ZrSn2 [#140] was studied in DFT (r2SCAN), where its net spin moment equals 0.0 μB per atom.
La7YO12 [#156] was studied in hybrid DFT (HSE06), where its net spin moment equals 0.0 μB per atom.
copper(I) perrhenate (CuReO4) [#13] was studied in DFT (r2SCAN), where its net spin moment equals 0.0 μB per atom.
Within DFT (r2SCAN), KCa2Mo2O8(OH)·H2O [Cm] is found to have a net spin moment of 0.0 μB per atom.
Within DFT (r2SCAN), Hf2NbC3 [P63/mmc] is found to have a net spin moment of 0.0 μB per atom.
Within DFT (r2SCAN), Sc2Hf2B7H [#166] is found to have a net spin moment of 0.0 μB per atom.
Within r2SCANh, V3Ni10Si [C2/m] (remark: the magnetic order is undecided) is found to have a net spin moment of 0.1 μB per atom.
Ge2Nb9S6 [P-62m] was studied in DFT (PBEsol), where its net spin moment equals 0.0 μB per atom.